DFT results

According to PET-MAD-S 1.6 (machine-learned potential), Pd4Al3Sn (R3) has a lowest zone-centre optic mode frequency (negative when imaginary) of 100.7 cm⁻¹.

At the DFT-PBE level, 2H-CuInO2 (P63/mmc) shows a lowest zone-centre optic mode frequency (negative when imaginary) of 35.08 cm⁻¹.

At the PET-MAD-S 1.6 (machine-learned potential) level, Zr3TiN4 (P4/mmm) (+1.5% biaxial strain in the (001) plane, other dimensions held) shows a lowest zone-centre optic mode frequency (negative when imaginary) of 119.8 cm⁻¹.

At the DFT-PBE level, InScO3 (P6_3/mmc) shows a lowest zone-centre optic mode frequency (negative when imaginary) of 68.80 cm⁻¹.

According to DFT-PBEsol, wurtzite CdSe (P6_3mc) (uniaxial strain ∥ [0001]: +1%) has a lowest zone-centre optic mode frequency (negative when imaginary) of 31.49 cm⁻¹.

According to r2SCAN+rVV10, BP (P6_3/mmc) has a lowest zone-centre optic mode frequency (negative when imaginary) of 49.08 cm⁻¹.

According to DFT-PBEsol, B20 CoSi (P213) has a lowest zone-centre optic mode frequency (negative when imaginary) of 203.1 cm⁻¹.

According to DFT-PBEsol, BC2As (Pmm2) (under biaxial strain of -1% in the (100) plane) has a lowest zone-centre optic mode frequency (negative when imaginary) of 328.4 cm⁻¹.

At the DFT-PBEsol level, Ga3AlP4 (P3m1) shows a lowest zone-centre optic mode frequency (negative when imaginary) of 61.14 cm⁻¹, an average ε_∞ of 9.914 and a zero-frequency electronic refractive index (directional average) of 3.149.

At the DFT (r2SCAN) level, AuCd (P6_3/mmc) shows a lowest zone-centre optic mode frequency (negative when imaginary) of 79.01 cm⁻¹.

According to MACE-MPA-0 (machine-learned potential), cubic Na3SbSe4 (I-43m) (under biaxial strain of +1% in the (001) plane) has a lowest zone-centre optic mode frequency (negative when imaginary) of 49.16 cm⁻¹.

At the MACE-MPA-0 (machine-learned potential) level, CoPt2NiAl4 (Pm) shows a lowest zone-centre optic mode frequency (negative when imaginary) of 76.58 cm⁻¹.

At the PET-MAD-S 1.6 (machine-learned potential) level, InSb (uniaxial strain ∥ [111]: +1%) shows a lowest zone-centre optic mode frequency (negative when imaginary) of 172.6 cm⁻¹.

According to DFT-PBEsol, HfZrO4 (P-4m2) (at 8 gigapascals) has a lowest zone-centre optic mode frequency (negative when imaginary) of 128.5 cm⁻¹.

According to DFT-PBEsol, MgSiN2 (R-3m) has a lowest zone-centre optic mode frequency (negative when imaginary) of 281.8 cm⁻¹ and an average ε_∞ of 5.207.

According to PET-OMAD-S (machine-learned potential), hcp Mg (P6_3/mmc) (under biaxial strain of -1% in the (0001) plane) has a lowest zone-centre optic mode frequency (negative when imaginary) of 125.9 cm⁻¹.

According to PET-MAD-S 1.6 (machine-learned potential), Ti4AlN3 (P63/mmc) has a lowest zone-centre optic mode frequency (negative when imaginary) of 70.26 cm⁻¹.

At the MACE-MPA-0 (machine-learned potential) level, ReNiGe (F-43m) shows a lowest zone-centre optic mode frequency (negative when imaginary) of 135.8 cm⁻¹.

At the DFT-PBE level, SrCu2O2 (I4_1/amd) (under biaxial strain of +0.8% in the (001) plane) shows a lowest zone-centre optic mode frequency (negative when imaginary) of 54.36 cm⁻¹, an average ε_∞ of 5.856 and a zero-frequency electronic refractive index (directional average) of 2.420.

According to PBEsol+D3, LiO4I (I41/a) has a lowest zone-centre optic mode frequency (negative when imaginary) of 55.36 cm⁻¹.

According to PET-OMAD-S (machine-learned potential), In2GaNAs2 (P3m1) has a lowest zone-centre optic mode frequency (negative when imaginary) of 36.36 cm⁻¹.

According to DFT-PBE, Sc3LuN (Pm-3m) has a lowest zone-centre optic mode frequency (negative when imaginary) of 145.0 cm⁻¹.

According to PET-MAD-S 1.6 (machine-learned potential), antifluorite K2SnCl6 (+2.25% (001) biaxial strain, out-of-plane dimension fixed) has a lowest zone-centre optic mode frequency (negative when imaginary) of -43.73 cm⁻¹.

At the PET-OMat-S (machine-learned potential) level, MgCdSeTe (Pmm2) shows a lowest zone-centre optic mode frequency (negative when imaginary) of 47.21 cm⁻¹.

According to PBE+D4, AlBAs2 (P-6m2) has a lowest zone-centre optic mode frequency (negative when imaginary) of -236.1 cm⁻¹.

According to AM05, SiGe (Pmma) (under biaxial strain of -3% in the (010) plane) has a lowest zone-centre optic mode frequency (negative when imaginary) of 87.82 cm⁻¹.

At the DFT-PBEsol level, Cd4TeS3 (P-43m) (uniaxial strain ∥ [111]: +0.8%) shows a lowest zone-centre optic mode frequency (negative when imaginary) of 46.42 cm⁻¹.

According to PET-OMAD-S (machine-learned potential), WNb2 (P-3m1) has a lowest zone-centre optic mode frequency (negative when imaginary) of 127.5 cm⁻¹.

According to DFT-PBEsol, MgZnSeTe (Pmm2) (under biaxial strain of +1% in the (001) plane) has a lowest zone-centre optic mode frequency (negative when imaginary) of 55.38 cm⁻¹.

At the SevenNet-0 (machine-learned potential) level, Sr3LaSi8 (R32) shows a lowest zone-centre optic mode frequency (negative when imaginary) of 25.23 cm⁻¹.

According to PET-MAD-S 1.6+D3(BJ) (machine-learned potential), InSbSeTe2 (Cm) has a lowest zone-centre optic mode frequency (negative when imaginary) of 31.41 cm⁻¹.

At the PET-OMat-S (machine-learned potential) level, Zr3MoSi4 (Pm) shows a lowest zone-centre optic mode frequency (negative when imaginary) of 139.0 cm⁻¹.